Computed values

formula, space group, case, functional, remark, result
SrPb2Ti3O9, Pm, "Zr substituting for Ti (site 2 of 3), 1 in 6", r2SCAN+SOC, doubtful: the cell isn't fully relaxed, calculated widest DOS gap near the Fermi level E_F 2.545 eV; calculated energy of the lowest unoccupied state relative to the highest occupied state 2.545 eV
AuCuSi(110) surface, F-43m, 6.1-Å-thick slab, HSE06, -, work function 4.62 eV
MgPb2Sn2S5(11-20) surface, R3m, 6.0-Å-thick slab, PBEsol, -, VBM depth below vacuum 4.34 eV
Hf2N2Se, P6_3/mmc, -, r2SCAN+D3(BJ)-ATM, -, reciprocal of the direction-averaged inverse hole effective mass 0.421 m₀